Simulation summary

Crystal & Space group & Method & Result & experiment \\
\hline
RbNaTa2O6 & P4/mmm, tetragonal & r2SCAN & compression modulus 209 GPa & - \\
HfAs2Te3 & Cmc21, orthorhombic & r²SCAN+rVV10 & D_calc 7.11 g cm⁻³; formation energy ΔE_cp relative to the most competing phases 63 meV/atom; atomisation energy per atom 3.82 eV atom⁻¹ & - \\
PbMnCl4 & I41/a, tetragonal & r²SCAN+U fit to orders, Monte Carlo & antiferromagnetic ordering temperature T_N by total-energy mapping 5 K & - \\
Li2SnS3 & C2/m, monoclinic & PBE & ΔH_f -0.90 eV atom⁻¹ & - \\
KCuH2 & I-42d, tetragonal & r2SCAN & D_calc 3.26 g cm⁻³; formation energy ΔE_cp relative to the most competing phases 48 meV/atom; atomisation energy per atom 2.50 eV atom⁻¹ & - \\
NbVSi4 & P6422 & r2SCAN & cell volume per atom 13.6 Å3/atom & - \\
Ba2LaVO6 & Cmc21, orthorhombic & PBE & cell volume per atom 18.9 Å3/atom & - \\
MnF2 & Pa-3 & r²SCAN+U+rVV10 & highest magnetic moment on any atom 4.28 μ_B; net magnetization 0.00 T; energy advantage of parallel spin alignment over the best alternative arrangement -15 meV per magnetic atom & MnF2 (rutile, P42/mnm): ordered moment 5 μB (for Mn) \\